compound, symmetry, theory, mean bond length at the V site for 6-fold coordination [Å]
UV2O6, C2/m, GGA-PBEsol, 1.939
Ti3VS8, Immm, r²SCAN, 2.374